Formula & Symmetry & Theory & Result \\
\hline
monoclinic ZnScMo$_{3}$O$_{8}$ & Cc, monoclinic & r2SCAN+U & abs(C$_{Q}$) for Sc 6.69 MHz; frequency of the uppermost Sc NQR line 1.30 MHz \\
CsLiSnBr6 & P312 & r2SCAN+rVV10 & abs(C$_{Q}$) for Li 0.0071 MHz; frequency of the uppermost Li NQR line 0.0035 MHz; V$_{zz}$(Sn) -0.41 ×10²¹ V/m²; electric field gradient asymmetry η at the tin nucleus 0.00; V$_{zz}$(Br) 37.7 ×10²¹ V/m²; electric field gradient asymmetry η at the bromine nucleus 0.19 \\
monoclinic Ag$_{3}$SbI$_{2}$Cl$_{6}$ & C2/m, monoclinic & r2SCAN+rVV10 & abs(C$_{Q}$) for I 470 MHz; frequency of the uppermost I NQR line 132 MHz \\
Sr2CrF6 & P42/mnm & r2SCAN+U & abs(C$_{Q}$) for Cr 36.9 MHz; frequency of the uppermost Cr NQR line 18.6 MHz \\